GGA-PBEsol predicts that Ru₃Os in P6₃/mmc has a mass per unit volume of 15.23 g/cm^3, an energy relative to competing phases of -1 meV atom⁻¹ and a N(EF) of 0.69 per eV per atom.